Simulation summary

With r2SCAN meta-GGA, we obtain for an excess Ru atom in non-crystalline WO3 (charge 0, mean over cells' lowest sites) (remark: a learned potential made the glass; charge or spin leaves the guest in some cells) a QTAIM charge of Ru of 1.18 e and a spin moment of the whole cell (N↑ − N↓) of 1 μ_B.